formula	symmetry	system	method	remark	result	experiment
Mg2Sc6N	Fm-3m	-	HISS	-	lowest ω_opt(Γ) (< 0 if imaginary) 61.91 1/cm	-
Mg3ZnSe4	Amm2	-	WC	-	computed band gap Eg 1.98 eV	-
BaTiNb2O8	P-3m1	-	PET-OMAD-S (machine-learned potential)	without LO-TO splitting	highest phonon wavenumber at q = 0 (without LO–TO splitting) 930 1/cm	-
Al3P2Sb	I-4m2	(001) plane strained biaxially by +2%, remaining dimensions unchanged	PET-OMat-S (machine-learned potential)	-	strain energy per atom 8.741 meV atom⁻¹; average in-plane stress (tensile positive) 2.822 GPa	-
Hg3Mg2Zn2Se7	P1	-	hybrid DFT (HSE06)	-	computed band gap Eg 1.47 eV	-
BaAg2	P6/mmm	-	hybrid DFT (HSE06)	-	computed band gap Eg 0.00 eV	-
stannite Cu2ZnGeS4	-	-	DD-RSH-CAM	-	computed band gap Eg 2.19 eV	band gap 2.25 eV (stannite, 300 K, direct)
GaAl3AsSb3	R3m	-3% uniaxial strain parallel to [1-100]	DFT (r2SCAN)	without LO-TO splitting	highest phonon wavenumber at q = 0 (without LO–TO splitting) 361 1/cm	-
Zn7SeTe6	R3m	-	PET-OMAD-S (machine-learned potential)	-	Hill shear modulus 23.33 GPa; modulus of elasticity (Hill average) 60.54 GPa; elastic constant C11 86.79 GPa; elastic constant C12 34.16 GPa; elastic constant C13 28.53 GPa; elastic constant C33 93.10 GPa	-
InGa5PAs5	Pmm2	-	DFT (r2SCAN)	-	lowest ω_opt(Γ) (< 0 if imaginary) 48.57 1/cm; lattice thermal conductivity at 300 K, averaged over x, y and z 20.38 W m⁻¹ K⁻¹; orientation-averaged phonon thermal conductivity at 300 K for isotopically pure material 20.64 W m⁻¹ K⁻¹	-
CuPd2In3	P4/mmm	-	DFT-PBEsol	-	mean atomic volume 16.9 Å3/atom	-
Mg2Pt4Ag2B	I4/mmm	-	HISS	-	computed band gap Eg 0.00 eV	-
Pt4Pd3In	I4/mmm	-	WC	-	N(E) within ~0.2 eV of EF 1.282 states/eV per atom	-
TaMoN	P4/nmm	-	DFT-PBEsol	-	ΔHf -0.91 eV per atom	-
AgCuF6	R-3	-	SevenNet-0 (machine-learned potential)	-	bulk modulus 20 GPa	-
AgAl3Sb2Te2	P-4m2	-	DFT (r2SCAN)	doubtful	me* 0.15 m0	-
Na2AlGaSe4	I-42m	-	WC	-	mean atomic volume 22.8 Å3/atom	-
AgCuIn2Se4	I-4	sheared by +1.5% between the [001] and [100] axes	DFT (r2SCAN)	-	mean distance to the closest neighbouring atom 2.501 Å; shortest Ag–neighbor distance in the first coordination shell 2.638 Å; distance from silver to the furthest atom in its first coordination sphere 2.646 Å	-
Zn2SSe	C2	-	hybrid DFT (HSE06)	-	computed band gap Eg 2.76 eV	-
Zn2Cd3S2Te3	Imm2	-	PBEsol+D3	-	mean atomic volume 27.2 Å3/atom	-
AuBO2	Fmmm	-	DFT-PBEsol	-	density ρ 7.250 g cm⁻³; mean distance to the closest neighbouring atom 1.625 Å; unit-cell parameter a 4.114 Å; lattice parameter b 9.552 Å; cell length c 11.18 Å; ⟨d⟩ from the Au site to its 2 NNs 2.058 Å	-
PbTe2	I4/mcm	sheared by +4.5% between the [110] and [001] axes	DFT-PBEsol	-	computed band gap Eg 0.00 eV	-
BaMgAg	P4/nmm	-	DFT (LDA)	-	mean atomic volume 28.6 Å3/atom	-
Cd2HgSeTe2	Cm	-	AM05	doubtful: it includes the strain energy of another functional's geometry	ΔHf -0.37 eV per atom	-
Ba2MgAgAu4Zn4	C2/m	-	hybrid DFT (HSE06)	-	N(E) within ~0.4 eV of EF 0.369 states/eV per atom	-
SnGe	Pmna	+1% uniaxial strain along [010]	hybrid DFT (HSE06)	-	computed band gap Eg 0.00 eV	-
SnSi3	P-6m2	-0.5% uniaxial strain parallel to [0001]	DFT (r2SCAN)	-	computed band gap Eg 0.00 eV	-
dhcp Au	-	-	PET-MAD-S 1.6 (machine-learned potential)	without LO-TO splitting	highest phonon wavenumber at q = 0 (without LO–TO splitting) 131 1/cm	-
HfNbRuCu	Pmmm	-	hybrid DFT (HSE06)	-	lowest ω_opt(Γ) (< 0 if imaginary) -44.29 1/cm	-
TeSeO6	R-3	+1.2% uniaxial strain parallel to [0001]	DFT-PBEsol	-	mean atomic volume 10.6 Å3/atom	-
MgZn3Se2Te2	Pm	-	PET-OMat-S (machine-learned potential)	-	Hill shear modulus 20.53 GPa; modulus of elasticity (Hill average) 53.50 GPa; Poisson's ratio (Hill) 0.303; polycrystalline longitudinal elastic wave velocity vl 3.897 km/s; vt (polycrystal) 2.071 km/s; Debye characteristic temperature from elastic data 228.3 K	-
AuInTe4	C2/m	-	HSEsol+SOC	-	mean atomic volume 28.0 Å3/atom	-